First-principles data

Experiment gives unstrained Se (grey, P3121) a density of 4810 kg/m³. Experiment gives unstrained Se (hexagonal, P3121) a = 4.35, c = 4.95 Å (X-ray diffraction).
Task: estimate the PBE+D3(BJ) result for trigonal selenium (P3221, #154) (uniaxial [1-100] strain of -1.5%).
Answer: lattice constant a 4.018 angstrom, c-axis length 5.151 angstrom, ρ_calc 5.410 g cm⁻³, mean nearest-neighbour (NN) spacing 2.446 angstrom, shortest Se nearest-neighbour distance 2.446 angstrom and maximum first-shell Se–neighbour separation r_max 2.450 angstrom

Task: estimate the r²SCAN result for RbV2O5 (Pmmn, #59).
Answer: lattice constant a 3.682 angstrom, lattice constant b 11.06 angstrom, c-axis length 6.090 angstrom, ρ_calc 3.579 g cm⁻³ and mean nearest-neighbour (NN) spacing 1.880 angstrom

In the lab, NiTeSe (kitkaite, P-3m1) shows a density of 7.22 g/cm³ (natural mineral).
Q: What does PBE+D3(BJ) give for NiTeSe (P3m1)?
A: The lattice constant a is 3.703 angstrom, the c-axis length is 4.877 angstrom, the ρ_calc is 7.606 g cm⁻³ and the mean nearest-neighbour (NN) spacing is 2.467 angstrom.

Experimentally, unstrained BP (F-43m) has a density of 2.9 g/cm³.
Task: estimate the PBE result for wurtzite boron phosphide (-1% equibiaxial strain in (0001)).
Answer: lattice constant a 3.166 angstrom, c-axis length 5.309 angstrom, ρ_calc 3.010 g cm⁻³, mean nearest-neighbour (NN) spacing 1.948 angstrom, shortest P nearest-neighbour distance 1.948 angstrom and maximum first-shell P–neighbour separation r_max 1.982 angstrom

Task: estimate the LDA result for HfTiOs2As2 (Amm2, #38) (+0.5% equibiaxial strain in (100)).
Answer: lattice constant a 7.612 angstrom, lattice constant b 11.22 angstrom, c-axis length 6.462 angstrom, ρ_calc 13.66 g cm⁻³, mean nearest-neighbour (NN) spacing 2.538 angstrom and shortest As nearest-neighbour distance 2.458 angstrom

Q: What does PBE give for Pb2HfTiO6 (Pmm2, #25) (+2.4% equibiaxial strain in (100))?
A: The lattice constant a is 3.994 angstrom, the lattice constant b is 8.208 angstrom, the c-axis length is 4.400 angstrom, the ρ_calc is 8.483 g cm⁻³, the mean nearest-neighbour (NN) spacing is 2.056 angstrom and the shortest O nearest-neighbour distance is 1.745 angstrom.

Q: What does PBE+U give for V2CrO3F6 (Cc, #9)?
A: The lattice constant a is 9.131 angstrom, the lattice constant b is 5.251 angstrom, the c-axis length is 13.27 angstrom and the lattice angle β of the conventional cell is 91.20 °.

Q: What does r²SCAN give for ZrTiVN3 (P3m1) (+1.6% uniaxial strain along [1-100])?
A: The lattice constant a is 3.103 angstrom, the c-axis length is 7.379 angstrom, the ρ_calc is 6.324 g cm⁻³, the mean nearest-neighbour (NN) spacing is 2.136 angstrom, the shortest N nearest-neighbour distance is 2.107 angstrom and the maximum first-shell N–neighbour separation r_max is 2.263 angstrom.